Calculated properties

Q: What does DFT-HSE06 give for Mg replacing Ti (MgTi) in anatase (O2Ti)?
A: The metastable (0/-) thermodynamic transition level above the valence band edge is 1.30 eV, the metastable (0/-) thermodynamic transition level below the conduction band edge is 2.35 eV, the metastable (-/2-) thermodynamic transition level above the valence band edge is 0.93 eV and the metastable (-/2-) thermodynamic transition level below the conduction band edge is 2.72 eV.

Q: What does r2SCAN+rVV10 with HSE06 band edges give for interstitial Se (Se_{i}) in AgAs3K2Se6 in #14 (remark: further charges may be stable)?
A: The full width at half maximum of the emission band at 300 K for hole capture at charge -2 is 0.37 eV.

Task: estimate the r2SCAN with HSE06 band edges result for O vacancy in alpha-Al2O3 in R-3c.
Answer: unpaired-electron count n_unp at a net charge of +2 0.00, unpaired-electron count n_unp at a net charge of +1 1, unpaired-electron count n_unp at a net charge of 0 0.00 and unpaired-electron count n_unp at a net charge of -1 1

Task: estimate the r2SCAN with HSE06 band edges result for Sc on the Ag site (ScAg) in AgS2Sc in #164 (at the allowed chemical potentials that minimize its formation energy) (remark: further charges may be stable).
Answer: formation energy for EF in the middle of the band gap 1.11 eV

Task: estimate the DFT-r2SCAN result for body-centered tetragonal In(110) (outermost layer a half-occupied layer of In, subsurface In).
Answer: displacement of surface indium atoms away from the middle of the slab -0.36 Å

Q: What does DFT-r2SCAN give for CuRhS4Si(101) in #74 (outermost layer Si, subsurface Cu)?
A: The vacuum work function is 5.23 eV.

Q: What does r2SCAN on a learned potential's paths give for Mn_{i} migration in Ga3Mn5 in #65 (path: the easiest)?
A: The migration barrier Em is 0.48 eV.

Task: estimate the DFT-r2SCAN result for the (110) surface plane of padmaite (BiPdSe) (outermost layer Se, subsurface Pd).
Answer: surface energy γ 0.71 J/m²

Q: What does DFT-r2SCAN give for As3W2(001) in #12 (outermost layer WAs, subsurface As)?
A: The mean of the two principal surface stresses (tension positive) is 2.2 N/m.

Task: estimate the DFT-r2SCAN result for LaRhSn(10-10) in #189 (outermost layer La, subsurface Rh).
Answer: surface energy γ 1.10 J/m²

Q: What does DFT-HSE06 give for an Ag vacancy (VAg) in AgBHg2S4 in #31 (remark: further charges may be stable)?
A: The (3+/+) thermodynamic transition level above the valence band edge is 0.30 eV, the (3+/+) thermodynamic transition level below the conduction band edge is 1.34 eV, the (+/-) thermodynamic transition level above the valence band edge is 0.34 eV and the (+/-) thermodynamic transition level below the conduction band edge is 1.30 eV.

Task: estimate the DFT-r2SCAN result for Ba2O7V2(001) in #2 (outermost layer O, subsurface O and BaO2 and, on the other side, outermost layer O, subsurface BaO3).
Answer: mean specific surface energy 0.43 J/m², filled surface-state position with respect to the VB maximum 0.25 eV and isotropic part of the mean tensile surface stress 0.3 N/m

Q: What does DFT-r2SCAN give for PtSiY(101) in #62 (outermost layer Y2PtSi, subsurface Pt)?
A: The mean of the two principal surface stresses (tension positive) is 1.0 N/m.

Q: What does r2SCAN+rVV10 give for Ca2MgSb2(100) in #36 (outermost layer Ca2MgSb2, subsurface Ca2MgSb2)?
A: The mean of the two principal surface stresses (tension positive) is 0.0 N/m.

Q: What does r2SCAN+rVV10 with HSE06 band edges give for interstitial Be (Be_{i}) in BeCd3Te4 in #121 (remark: further charges may be stable)?
A: The ZPL position for hole capture by a center of charge 0 is 1.49 eV, the reorganisation energy λ for hole capture by a centre of charge 0 is 0.54 eV, the free-to-bound emission peak (radiative hole capture, initial q = 0) is 0.95 eV and the full width at half maximum of the emission band at 300 K for hole capture at charge 0 is 0.41 eV.

Q: What does DFT-r2SCAN give for CoPd2Se2 in #72?
A: The first-neighbor distance r(Co–Se) is 2.33 Å and the first-neighbor distance r(Pd–Se) is 2.49 Å.